Formula, Symmetry, Method, Elastic shear modulus [GPa], Young's modulus E [GPa]
AgZnInSe₃, "C222₁, orthorhombic", r2SCAN+rVV10, 17, 46
Sc₆SbSe₅, "C2/m, monoclinic", PBEsol, 44, 112
Co3(BO3)2, Pnnm, r²SCAN, 62, 165
Hf₃ZrO₈, "I4̄2m, tetragonal", r²SCAN, 63, 171
Na2ZnSnO4, Pc, r2SCAN+rVV10, 22, 59
Zn2GeS4, I-4, r²SCAN, 31, 77
spinel manganese chromite, -, r2SCAN+U, 71, 189
LuCoGe, "Pnma, orthorhombic", r²SCAN, 74, 181
BeZnPb₂As₄, "I4̄, tetragonal", r²SCAN, 34, 84
Ni3Cd2In, P6/mmm, r²SCAN, 45, 118
La4Cu2O, I4/mmm, r2SCAN+rVV10, 23, 63
Mn2AgZn9, P4/mmm, r²SCAN, 45, 118
RaSr2O3, P-3m1, r²SCAN, 47, 119
MgGa₂SiN₄, "I4̄2m, tetragonal", r²SCAN, 111, 280
ErFe4Al8, I4/mmm, r²SCAN, 90, 217
CaIn₇, "Fm3̄m, cubic", r2SCAN+rVV10, 14, 38